{"compound": "a-Al2O3 with a surface OH coverage of 7.2 per nm²", "system": "reaction O-H* + MoO2Cl2 → O-MoO2Cl* + HCl at a full inhibitor layer of acetylacetone (enol) (bound by Hacac + OH* → C5H7O2* + H2O; 3.6 per nm²), supercell area 1.11 nm², p_gas = 10 Pa", "method": "transition-state theory on r2SCAN+rVV10", "remark": "not checked against measurements; one patch of a glass that a learned potential made; the slab has a lower form; with estimated vibrations", "log10 of net reaction events per site per second at 250 °C, disregarding competing reactions": -7.6, "log10 of net reaction events per site per second at 400 °C, disregarding competing reactions": -6.0, "log10 of net reaction events per site per second at 550 °C, disregarding competing reactions": -5.0}
{"compound": "bare W(110)", "system": "reaction [S]* + ZrCl4 → Cl* + [S]ZrCl3* at a full inhibitor layer of butanethiol (bound by BuSH → C4H9* + S* + ½ H2; 2.7 per nm²), 1.48 nm² cell, gas at 10 Pa", "method": "transition-state theory on rev-vdW-DF2//r2SCAN+rVV10", "remark": "not checked against measurements; no saddle was found; the product can fall back, so it assumes a further step that takes 1 s; the products lie above the transition state; with estimated vibrations", "log10 of net reaction events per site per second at 150 °C, disregarding competing reactions": -7.5, "log10 of net reaction events per site per second at 250 °C, disregarding competing reactions": -8.7, "log10 of net reaction events per site per second at 350 °C, disregarding competing reactions": -9.5}
{"compound": "bare Ru(0001)", "system": "reaction HfCpCl3 → C5H4Cl3Hf* + H* (by C-H scission; HfCpCl3 = trichloro(cyclopentadienyl)hafnium), 1.01 nm² cell, gas at 10 Pa", "method": "transition-state theory on r2SCAN+rVV10", "remark": "this method missed its lab check on sticking probabilities; assumes that the H is carried off; the adsorbed molecule has a nearly broken bond", "log10 of net reaction events per site per second at 150 °C, disregarding competing reactions": 1.5, "log10 of net reaction events per site per second at 250 °C, disregarding competing reactions": 3.6, "log10 of net reaction events per site per second at 350 °C, disregarding competing reactions": 4.0, "log10 of net reaction events per site per second at 450 °C, disregarding competing reactions": 4.0}
{"compound": "hydroxylated α-cristobalite SiO2(101) (4.9 single silanols/nm²)", "system": "reaction O-H* + Ru(EtCp)2 → O-Ru(EtCp)* + EtCpH (Ru(EtCp)2 = bis(ethylcyclopentadienyl)ruthenium) at a full inhibitor layer of (dimethylamino)trimethylsilane (bound by SiMe3(NMe2) + H* → SiC3H9* + C2H7N; 2.5 per nm²), less one molecule per cell,, supercell area 1.63 nm², p_gas = 10 Pa", "method": "transition-state theory on rev-vdW-DF2//r2SCAN+rVV10", "remark": "not checked against measurements; from a constrained structure, not a true saddle; the separated products may be too high; with estimated vibrations", "log10 of net reaction events per site per second at 150 °C, disregarding competing reactions": -24.1, "log10 of net reaction events per site per second at 250 °C, disregarding competing reactions": -20.2, "log10 of net reaction events per site per second at 350 °C, disregarding competing reactions": -17.4}
{"compound": "OH- and NH-terminated β-Si3N4(0001) (6.0 OH/nm², 6.0 NH/nm²)", "system": "reaction O-H* + HfCp(NMe2)3 → O-Hf(C5H5)(NMe2)2* + HNMe2 (HfCp(NMe2)3 = (cyclopentadienyl)tris(dimethylamido)hafnium), supercell area 1.50 nm², p_gas = 10 Pa", "method": "transition-state theory on HSE06-D3(BJ)//r2SCAN+rVV10", "remark": "r2SCAN+rVV10 missed its lab check on sticking probabilities; an upper limit; no saddle was found; the slab has a lower form", "log10 of net reaction events per site per second at 150 °C, disregarding competing reactions": 4.1, "log10 of net reaction events per site per second at 250 °C, disregarding competing reactions": 4.1, "log10 of net reaction events per site per second at 350 °C, disregarding competing reactions": 4.0, "log10 of net reaction events per site per second at 450 °C, disregarding competing reactions": 4.0}
{"compound": "a-HfO2 with a surface OH coverage of 6.7 per nm²", "system": "reaction O-H* + Hf(MeCp)2Me(OMe) → O-Hf(MeCp)2Me* + MeOH (Hf(MeCp)2Me(OMe) = methoxo(methyl)bis(methylcyclopentadienyl)hafnium) at a full inhibitor layer of butanethiol (bound by BuSH + OH* → C4H9S* + H2O; 3.3 per nm²), supercell area 1.19 nm², p_gas = 10 Pa", "method": "transition-state theory on HSE06-D3(BJ)//r2SCAN+rVV10", "remark": "not checked against measurements; a surface atom is drawn up, over an unknown barrier; an unconfirmed saddle; one patch of a glass that a learned potential made; other bonds change too; the separated products may be too high; with estimated vibrations", "log10 of net reaction events per site per second at 150 °C, disregarding competing reactions": -12.9, "log10 of net reaction events per site per second at 250 °C, disregarding competing reactions": -11.3, "log10 of net reaction events per site per second at 350 °C, disregarding competing reactions": -10.3}
{"compound": "wurtzite CoO(0001) with 5.7 bridging OH per nm² (a model of cobalt's native oxide)", "system": "reaction Mo(NMe2)4 → Mo(NMe2)3* + NMe2* (with further changes of bonds; Mo(NMe2)4 = tetrakis(dimethylamido)molybdenum), 1.40 nm² cell, gas at 10 Pa", "method": "transition-state theory on r2SCAN+rVV10", "remark": "this method missed its lab check on sticking probabilities; an electron probably moves on adsorption; includes a rearrangement of the surface; other bonds change too; the product can fall back, so it assumes a further step that takes 1 s; with estimated vibrations", "log10 of net reaction events per site per second at 150 °C, disregarding competing reactions": 3.4, "log10 of net reaction events per site per second at 250 °C, disregarding competing reactions": 2.7, "log10 of net reaction events per site per second at 350 °C, disregarding competing reactions": 0.6, "log10 of net reaction events per site per second at 450 °C, disregarding competing reactions": -1.9}
{"compound": "clean cobalt (0001) surface", "system": "reaction [C6H17N2Si]* + Ru(EtCp)2 → EtCp* + [C6H17N2Si]Ru(EtCp)* (Ru(EtCp)2 = bis(ethylcyclopentadienyl)ruthenium) at a full inhibitor layer of bis(dimethylamino)dimethylsilane (bound by SiMe2(NMe2)2 → SiC6H17N2* + ½ H2; 0.7 per nm²), supercell area 1.47 nm², p_gas = 10 Pa", "method": "transition-state theory on rev-vdW-DF2//r2SCAN+rVV10", "remark": "not checked against measurements; from a constrained structure, not a true saddle; the product can fall back, so it assumes a further step that takes 1 s; with estimated vibrations", "log10 of net reaction events per site per second at 150 °C, disregarding competing reactions": -17.4, "log10 of net reaction events per site per second at 250 °C, disregarding competing reactions": -14.6, "log10 of net reaction events per site per second at 350 °C, disregarding competing reactions": -14.0}
{"compound": "pristine (100) surface of TiN", "system": "reaction [C4H10N]* + Ru(tmm)(CO)3 → [C4H10N]Ru(tmm)(CO)2* + CO (Ru(tmm)(CO)3 = tricarbonyl(trimethylenemethane)ruthenium) at a full inhibitor layer of butylamine (bound by BuNH2 → C4H10N* + ½ H2; 5.6 per nm²), supercell area 1.78 nm², p_gas = 10 Pa", "method": "transition-state theory on optB88-vdW//r2SCAN+rVV10", "remark": "not checked against measurements; from a constrained structure, not a true saddle; its electronic state is in doubt; the final products' energy is unknown; with estimated vibrations", "log10 of net reaction events per site per second at 150 °C, disregarding competing reactions": -44.2, "log10 of net reaction events per site per second at 250 °C, disregarding competing reactions": -36.3, "log10 of net reaction events per site per second at 350 °C, disregarding competing reactions": -30.8}
{"compound": "a-TiO2 with a surface OH coverage of 4.1 per nm²", "system": "reaction [C2H3O2]* + TiCl4 → Cl* + [C2H3O2]TiCl3* at a full inhibitor layer of acetic acid (bound by AcOH + OH* → C2H3O2* + H2O; 4.1 per nm²), less one molecule per cell,, supercell area 1.46 nm², p_gas = 10 Pa", "method": "transition-state theory on ωB97M-V//r2SCAN+rVV10", "remark": "not checked against measurements; one patch of a glass that a learned potential made; the product can fall back, so it assumes a further step that takes 1 s; with estimated vibrations", "log10 of net reaction events per site per second at 150 °C, disregarding competing reactions": -5.3, "log10 of net reaction events per site per second at 250 °C, disregarding competing reactions": -6.6, "log10 of net reaction events per site per second at 350 °C, disregarding competing reactions": -7.7}
{"compound": "H/Si(100)-(2×1) at one H per dimer atom", "system": "reaction [C4H9O3P]H* + HfCl4 → [C4H9O3P]HfCl3* + HCl at a full inhibitor layer of butylphosphonic acid (bound by BuPO3H2 + H* → PC4H10O3* + H2; 5.1 per nm²), supercell area 1.18 nm², p_gas = 10 Pa", "method": "transition-state theory on optB88-vdW//r2SCAN+rVV10", "remark": "not checked against measurements; a chelated product may be lower; from a constrained structure, not a true saddle; the products lie above the transition state; with estimated vibrations", "log10 of net reaction events per site per second at 150 °C, disregarding competing reactions": -19.9, "log10 of net reaction events per site per second at 250 °C, disregarding competing reactions": -15.7, "log10 of net reaction events per site per second at 350 °C, disregarding competing reactions": -12.9}
{"compound": "clean copper (111) surface", "system": "reaction C2H5* → C2H4 + H* at a full inhibitor layer of iodoethane (bound by EtI → C2H5* + I*; 2.7 per nm²), surface cell area 1.48 nm²", "method": "transition-state theory on optB88-vdW//r2SCAN+rVV10", "remark": "r2SCAN+rVV10 missed its lab check on layers' densities and losses", "log10 of net reaction events per site per second at 150 °C, disregarding competing reactions": 4.5, "log10 of net reaction events per site per second at 250 °C, disregarding competing reactions": 6.1, "log10 of net reaction events per site per second at 350 °C, disregarding competing reactions": 7.2, "log10 of net reaction events per site per second at 450 °C, disregarding competing reactions": 7.9}